Computed values

According to r²SCAN+D3(BJ)-ATM, Zn substituting for V in MgV2O4 (I41/amd) (1 in 8) has an average DOS within approximately ±0.4 eV of the Fermi level of 0.403 states/eV per atom, a spin polarization P close to the Fermi level of 7.15 %, a total magnetic moment per cell of 1.253 Bohr magnetons and a largest on-site spin moment of 1.571 Bohr magnetons.